Computed values

Within HSE06 on r2SCAN geometries, a Zn atom (neighbours O at 1.88, 1.98 and 2.06 Å; H at 1.71 Å; nearest metal Ga at 2.81 Å; 1.71 Å from the defect) at an O vacancy holding one H (charge +1; as H on metal; the missing O was bonded to 1 Ga and 2 Zn; nearest metals Zn at 1.9 Å, Zn at 2.1 Å, Ga at 2.1 Å, Zn at 2.8 Å and In at 3.3 Å) in amorphous InGaZnO4 (remark: such values missed their lab check; a learned potential made the glass; includes a lasting rearrangement of the glass; the sign means little, as η is near 1) is found to have a ⁶⁷Zn NMR quadrupolar coupling parameter C_Q of -21.0 MHz and an EFG asymmetry parameter η of 0.97.